r²SCAN predicts that Ru [P6₃/mmc, No. 194] (stretched along [101̄1], otherwise unconstrained) has a bond length d of the most stretched Ru–Ru pair at a tensile strain of 10% of 2.984 Å, a bond length d of the most stretched Ru–Ru pair at a tensile strain of 10.6% of 3.024 Å, a bond length d of the most stretched Ru–Ru pair at a tensile strain of 11.2% of 3.083 Å and a bond length d of the most stretched Ru–Ru pair at a tensile strain of 12.5% of 3.561 Å.